Simulation summary

We ran HSE06 on r²SCAN+rVV10 geometries on S-site-doped 2H-MoS2 (P63/mmc) with an atomic ratio Cl/(S + Cl) of 2.08% (7.7×10²⁰ cm⁻³) (layered bulk, q = 0 dopants in a periodic supercell, cell fixed at the host r2SCAN+rVV10 lattice, dopant site m, spin-orbit coupling not included) (remark: not checked against measurements; another form is close in energy, and other methods may prefer it) and found that its dopant-induced energy shift of the lowest level arising from conduction-band-edge splitting in the majority-spin channel is -0.029 eV, its percentage spectral weight in the lowest-lying majority-spin level of the split conduction band bottom is 79 %, its shift of the second-lowest majority-spin component of the split CBM relative to the undoped CBM is 0.253 eV and its second-lowest split CB-edge level spectral weight, majority spin is 9 %.
We ran ωB97X-D3(BJ) on the transition state for the gas-phase protolysis reaction MoI4 + HCl → MoClI3 + HI (triplet pathway) and found that its length of the forming H–I bond is 2.00 Å and its Mayer's bond order for the nascent hydrogen-iodine bond is 0.37.
We ran RPBE//rev-vdW-DF2 on the surface reaction CH3CH2I_ads → CH3CHI_ads + H_ads on Rh(111) with 9.9 × 10¹⁴ cm⁻² of preadsorbed CO (A = 1.01 nm²) and found that its apparent activation energy relative to the gas-phase reactant is 2.58 eV.
When the pre-reactive complex in the gas-phase reaction of ZrCl4 with (CH3)2NNH2 forming Zr(CH3N(CH3)NH)Cl3 and HCl (S = 0) is calculated with ωB97M-V//ωB97X-D3(BJ) (remark: not checked against measurements), the H − H(separated reactants) at 298 K is -108.9 kJ/mol.
When the Se_O defect in wurtzite beryllium oxide (P63mc) is calculated with r²SCAN with HSE06 band edges (remark: such peaks were too low in GaN), the luminescence band maximum for radiative capture of an electron by the defect with charge +1 is 5.71 eV.
We ran GGA-PBEsol on equiatomic iron-cobalt (Pm-3m) ((112)[-1-11] shear loading, all other σij = 0) and found that its min. phonon freq. (14% shear strain, small-supercell q-points, excl. Γ acoustic modes, imaginary if < 0) is 1.72 THz.
When H_i in a-In-Si-Zn-O (In:Si:Zn = 3:1:2) (simulation cell of 145 atoms, sample ID 4) is calculated with HSE06 (relaxed in HSE06) + transition-state theory with r²SCAN prefactors (remark: a learned potential made the glass; the activation energy is too high, to judge by measurements on In-Ga-Zn oxides), the log10 of the defect diffusion coefficient in cm²/s for charge state +1 at 100 °C is -16.7, the log10 of the defect diffusion coefficient in cm²/s for charge state +1 at 200 °C is -13.4, the log10 of the defect diffusion coefficient in cm²/s for charge state +1 at 300 °C is -11.3 and the log10 of the defect diffusion coefficient in cm²/s for charge state +1 at 400 °C is -9.9.
We ran r²SCAN+rVV10 on a bismuth adatom on platinum (111) (remark: the program warned about an electronic state) and found that its nearest Pt neighbor distance in the transition-state geometry of the most favorable hop is 2.59 Å, its height above the topmost atom of the clean surface at the saddle point of the lowest-barrier hop is 2.09 Å, its Bader charge at the saddle point of the lowest-barrier hop is 0.79 e and its size of the adatom's Hirshfeld spin moment at the activated state of the easiest hop is 0.00 Bohr magnetons.
When a gain peak (mostly the antisymmetric C-H stretch of CH3 bonded to Si) in the infrared difference spectrum (after less before, reacting groups only, field normal to the surface, 20 cm-1 line width) of the step SiMe3(NMe2) → SiMe3* + NMe2* on bare Ge(100), with buckled dimers (p(2×2)) (1.3 nm² cell) is calculated with r²SCAN+rVV10 (remark: not checked against measurements; the product may have lower forms), the IR intensity gain per cell, expressed as a single line of equal peak height is 14 km/mol.
We ran r²SCAN on an Ta atom inserted into amorphous Si2N2O (charge q = +1, EF − E_VBM = Eg/2, mean of the per-cell minimum-energy sites) (remark: not checked against measurements; a learned potential made the glass; the guest binds to a flaw of the glass in some cells; the glass settled further in some cells) and found that its insertion energy relative to bulk Ta is 1.84 eV and its solution energy relative to a free Ta atom is -6.08 eV.
We ran r²SCAN+rVV10 on the band of the in-plane vibration of H bonded to three Mo (mixed with the up-and-down vibration of H bonded to three Mo; the higher in wavenumber of 2 such; 2 modes per cell) at the reacting site after the step H2 → H* + H* (H2 dissociates at a bond to H) on Mo(110) with 0.5 ML O in threefold hollows, (2×1) (simulation cell of 1.1 nm²) (remark: not checked against measurements; the product may have lower forms) and found that its infrared band strength per cell for out-of-plane polarisation is 2.1 km/mol.
When the reaction Si3H8* → SiH3SiH2* + SiH3* on Si-terminated MnP-type RhSi(011) (axes b < a < c) precovered with 10.1 F per nm² (1.58 nm² cell) is calculated with r²SCAN+rVV10//rev-vdW-DF2 (remark: the same calculation in rev-vdW-DF2 missed its lab check on clean surfaces' barriers; the layer has a lower arrangement that the search missed; the surface itself rearranges; counts from the reactant's rearranged layer; the top may be too high, as its layer is in a higher form than the reactant's; may include a further rebuilding of the surface; only an estimate, as no saddle converged), the apparent activation energy relative to the gas-phase reactant is 0.37 eV.